[r2SCAN on r2SCAN+rVV10 geometries] bare (110)-oriented molybdenum surface, surface Mo atom (bonded to 10 Mo, and to N of the adsorbate; 0.1 Å above the adsorbate-free surface's top heavy atom; one of 3 alike) beside the adsorbed product of the step NH2* → NH* + H* (earlier: NH2 is adsorbed alone), 0.89 nm⁻² coverage (remark: the product may have lower forms): Bader charge of Mo (ground state) = 0.27 e, Bader charge of Mo (with the core hole, counting its charge) = -0.17 e, range of the initial-state Mo 3d5/2 shifts over the like atoms (highest less lowest) = 0.15 eV